| Crystal | Space group | Theory | Remark | Formation enthalpy [eV/atom] |
|---|---|---|---|---|
| Cr₂Mo₆Sc₃Zr | R3m | MACE-MPA-0 (machine-learned potential) | - | 0.00 |
| CaMgAgLa | F-43m | DFT-HSE06 | - | -0.18 |
| As₃BiGa₄ | Amm2 | DFT-PBEsol | - | -0.17 |
| AsBiPSbSc₄ | P2/m | r²SCAN+SOC | - | -1.30 |
| AlRbSe₂ | I4/mcm | DFT-PBEsol | - | -1.09 |
| MgYPt2Al2 | P-3m1 | rev-vdW-DF2 | doubtful: it includes the strain energy of another functional's geometry | -0.96 |
| CuInZr₆ | Pm3̄ | vdW-DF-cx | - | -0.13 |
| Al₂Fe₅ | R3̄m | SevenNet-0 (machine-learned potential) | - | -0.26 |
| Ge₂Pt | Pnnm | DFT-r2SCAN | - | -0.32 |
| Cd₂Mg₂Te₅Zn | R3m | DFT (LDA) | doubtful: it includes the strain energy of another functional's geometry | -0.54 |
| Al₄As₃InN₂ | R3m | DFT-PBEsol | - | -0.34 |
| Al₃Cu₂ | I4/mmm | DFT-PBEsol | - | -0.13 |